Crystal; Symmetry; Case; Functional; Result
purple plague (AuAl2); Fm-3m; +1.5% uniaxial strain along [001], other dimensions held; DFT (PBEsol); "mean distance to the nearest neighbour 2.611 Å; shortest distance from Au to its first shell of neighbours 2.611 Å; longest distance from Au to its first shell of neighbours 2.611 Å"
HfSnSi2O8; I-4m2, no. 119; -3.6% biaxial strain in the (001) plane, other dimensions held; DFT (PBE); "mean distance to the nearest neighbour 1.688 Å; shortest distance from Si to its first shell of neighbours 1.614 Å; longest distance from Si to its first shell of neighbours 1.622 Å"
TiSeTe; -; 2D sheet, +2% uniaxial strain along a shortest lattice vector; DFT (PBE); "mean distance to the nearest neighbour 2.624 Å; height between the outermost atoms 3.257 Å; shortest distance from Ti to its first shell of neighbours 2.538 Å; longest distance from Ti to its first shell of neighbours 2.817 Å; transverse strain in the plane -0.476 %"
VNbS4; -; sheet, +4% biaxial strain in its plane; DFT (LDA); "mean distance to the nearest neighbour 2.385 Å; height between the outermost atoms 2.990 Å; shortest distance from V to its first shell of neighbours 2.365 Å; longest distance from V to its first shell of neighbours 2.382 Å"
TaO2; -; 2D sheet; DFT (PBEsol); "mean distance to the nearest neighbour 2.069 Å; height between the outermost atoms 2.243 Å; lattice constant a 3.011 Å; mean distance from the O site to its 3 nearest neighbours 2.069 Å"
t-HfO2; -; +3% shear strain between [001] and [100]; DFT (PBEsol); "mean distance to the nearest neighbour 2.054 Å; shortest distance from Hf to its first shell of neighbours 2.052 Å; longest distance from Hf to its first shell of neighbours 2.060 Å"
Ti2VMoSi8; C222, no. 21; +4.5% shear strain between [100] and [001]; DFT (PBE); "mean distance to the nearest neighbour 2.508 Å; shortest distance from V to its first shell of neighbours 2.527 Å; longest distance from V to its first shell of neighbours 2.755 Å"
ordered Ge0.625Si0.375; P3m1, no. 156; +1% uniaxial strain along [11-20], other dimensions held; DFT (PBE); "mean distance to the nearest neighbour 2.428 Å; shortest distance from Si to its first shell of neighbours 2.361 Å; longest distance from Si to its first shell of neighbours 2.454 Å"
NbS2; -; 2D sheet; DFT (PBEsol); "mean distance to the nearest neighbour 2.460 Å; height between the outermost atoms 3.114 Å; lattice constant a 3.300 Å; mean distance from the S site to its 3 nearest neighbours 2.460 Å"
CoPtAl2; P4/mmm, no. 123; +2% biaxial strain in the (001) plane, other dimensions held; DFT (PBE); "mean distance to the nearest neighbour 2.588 Å; shortest distance from Co to its first shell of neighbours 2.555 Å; longest distance from Co to its first shell of neighbours 2.555 Å"
SnGe3; Cm; +3% shear strain between [001] and [100]; DFT (PBEsol); "mean distance to the nearest neighbour 2.501 Å; shortest distance from Ge to its first shell of neighbours 2.454 Å; longest distance from Ge to its first shell of neighbours 2.649 Å"
InS; P-6m2, no. 187; on the lattice of InSe; PBE+D3(BJ); "mean distance to the nearest neighbour 2.579 Å; mean distance from the S site to its 3 nearest neighbours 2.579 Å"
PdHg; P4/mmm, no. 123; on the lattice of PdZn; DFT (PBEsol); "mean distance to the nearest neighbour 2.628 Å; mean distance from the Hg site to its 12 nearest neighbours 2.707 Å"
ordered W0.75Mo0.25S2; P-6m2, no. 187; +2.4% biaxial strain in the (0001) plane, other dimensions held; PBE+D3(BJ); "mean distance to the nearest neighbour 2.422 Å; shortest distance from Mo to its first shell of neighbours 2.418 Å; longest distance from Mo to its first shell of neighbours 2.418 Å"
BaCaSn2O6; P4/mmm, no. 123; on the lattice of BaCaTi2O6; DFT (PBEsol); "mean distance to the nearest neighbour 2.102 Å; mean distance from the Sn site to its 6 nearest neighbours 1.953 Å"
AlBNP; P3m1, no. 156; +2% biaxial strain in the (0001) plane, other dimensions held; DFT (PBE); "mean distance to the nearest neighbour 1.795 Å; shortest distance from P to its first shell of neighbours 2.015 Å; longest distance from P to its first shell of neighbours 2.015 Å"